DFT results

We ran r2SCAN on TbOBr (R-3m, no. 166) and found that its closest approach in energy of the top valence band to the next lower band around the VBM is 0.05 eV, its smallest principal effective mass of holes is 0.38 m0, its hole effective mass in the heaviest direction is 7.02 m0, its magnitude of the exchange splitting of the valence band edge is 0.00 eV and its energy separation to the next band at the valence band maximum is 0.13 eV.
When the (130) surface of Nb4SiTe4 (Pbam) is calculated with r2SCAN+rVV10, the surface formation energy is 0.17 J/m².
When Zn24V15O64As (Cm, no. 8) is calculated with r2SCAN, the net magnetization is 0.00 μ_B/atom.
When Ag13Ga2 (P-1) is calculated with r2SCAN+rVV10 (remark: 51% if the elements aren't told apart), the proportion of the equilibrium particle surface occupied by the dominant facet type is 14 %.
When the (321) facet of intermetallic Ti6InBi (Pm-3, no. 200) is calculated with r2SCAN, the surface formation energy is 1.67 J/m².
When the (11-1) surface of ScRh16Pt7 (Cm) is calculated with r2SCAN, the surface formation energy is 2.37 J/m².
When SnCu2Te2Se (Imm2, no. 44) is calculated with r2SCAN+rVV10, the average volume per atom is 26.4 Å3/atom.
When Ba2TiO4 (barium titanium oxide) (P21/c, no. 14) is calculated with r2SCAN, the ΔHf is -3.30 eV per atom. Experimentally, it has a formation enthalpy of -538 kcal/mol (298 K).
When Zn5Te4S (Imm2) is calculated with HSE06, the calculated Eg (direct) is 2.00 eV and the calculated E_gap with SO coupling is 1.80 eV.
When PbZn3Ni36O40 (lead zinc nickel oxide) (P-1, no. 2) is calculated with HSE06 (remark: the magnetic order is undecided), the net magnetization is 0.10 μ_B/atom.
When the (102) facet of intermetallic Y2Ru5Ga9 (I4/mmm, no. 139) is calculated with r2SCAN, the surface formation energy is 1.67 J/m².
When HfAl8C7 (hafnium aluminum carbide) (R-3m, no. 166) is calculated with r2SCAN, the ρ is 4.29 g/cc, the E_compound − E_competing phases is 9 meV atom⁻¹ and the atomisation energy per atom is 5.85 eV per atom.
We ran r2SCAN on intermetallic CeNiCu (C2/m, no. 12) and found that its average volume per atom is 17.5 Å3/atom.
When the (211) facet of A15 IrTi3 is calculated with r2SCAN+rVV10, the surface formation energy is 2.35 J/m².
When Ca3BN3 (P4/mmm, no. 123) is calculated with an optimally tuned hybrid (PBE-based), the calculated difference between the minimum direct gap and the fundamental gap with the optimally tuned hybrid functional is 0.01 eV, the tuned short-range Fock exchange fraction α is 18.6 % and the Wannier spread Ω of the orbital used for tuning is 1.90 Å².
We ran r2SCAN on SrNi2P4 (Fddd) and found that its ΔHf is -0.73 eV per atom.
When Tb4CBi2 (I4/mmm, no. 139) is calculated with r2SCAN (remark: 4f moments left out), the net magnetization is 0.00 μ_B/atom.
When Dy5GeSe4 (I4/m, no. 87) is calculated with r2SCAN+rVV10, the elongation of the equilibrium morphology is 1, the flatness of the equilibrium crystal habit is 1, the weighted surface energy of the Wulff shape is 0.86 J/m², the formation energy ΔEf for a 5 nm crystallite is -1.767 eV per atom, the sphericity (Wulff construction) is 0.83 and the area fraction of {001} facets in the Wulff shape is 34.7 %.
We ran RPBE on Cu13Si2 (copper silicide) (P-1, no. 2) and found that its H adsorption energy (RPBE) is -0.12 eV.
We ran r2SCAN on the (110) facet of fcc Li and found that its surface formation energy is 0.53 J/m².
When Y4GaGe3 (Pmm2) is calculated with r2SCAN, with the LDA for the positron, the perfect-crystal positron annihilation lifetime is 190 ps.
When the (112) surface of YRhZn2 (Cmcm) is calculated with r2SCAN, the vacuum work function is 3.75 eV.
We ran r2SCAN on OsS2 (osmium sulfide) (Pnnm, no. 58) and found that its calculated energy gap is 0.27 eV. In the lab, OsS2 (Pa-3) shows an optical gap of 2.0 eV (298 K).
When interstitial N in CdZnSn2Sb4 (I-4) is calculated with r2SCAN+rVV10, against HSE06's band edges, the donor level below the CBM is 0.21 eV and the deepest defect energy level (above the VBM or below the CBM, whichever is closer) is 0.14 eV.